{"compound": "Ba4SrCa3", "space_group": "Pmn21", "method": "r2SCAN", "elastic constant (C11) [GPa]": 24.8, "elastic constant (C12) [GPa]": 2.7, "elastic constant (C13) [GPa]": 2.8, "elastic constant (C22) [GPa]": 21.5, "elastic constant (C23) [GPa]": 10.7, "elastic constant (C33) [GPa]": 22.9}
{"compound": "FePd4Cu4", "space_group": "I4/mmm", "method": "r2SCAN", "elastic constant (C11) [GPa]": 286, "elastic constant (C12) [GPa]": 95.9, "elastic constant (C13) [GPa]": 143, "elastic constant (C33) [GPa]": 226, "elastic constant (C44) [GPa]": 82.0, "elastic constant (C66) [GPa]": 27.5}